Computed values

Task: estimate the optB88-vdW result for CuCo2Ru in No. 160 (remark: doubtful: it includes the strain energy of another functional's geometry).
Answer: ΔE_f 0.18 eV/atom

Task: estimate the DFT-HSE06 result for ZnLaPS in No. 166.
Answer: ΔE_f -1.35 eV/atom

Task: estimate the DFT-PBEsol result for In3HgZn2Ba6 in No. 71.
Answer: ΔE_f -0.36 eV/atom

Q: What does DFT-HSE06 give for BaZnO2 (barium zincate) in No. 63?
A: The ΔE_f is -2.09 eV/atom.

Q: What does DFT-HSE06 give for Al2TeSe4 in I4/m?
A: The ΔE_f is -0.72 eV/atom.

Q: What does PET-OMat-S (machine-learned potential) give for V2CrC2 in Cmc21?
A: The ΔE_f is -0.38 eV/atom.

Q: What does DFT-PBEsol give for Ga2Ni4La2Ca in No. 12?
A: The ΔE_f is -0.46 eV/atom.

Task: estimate the vdW-DF3-opt1 result for PbAgCs2Br6 in No. 87.
Answer: ΔE_f -1.38 eV/atom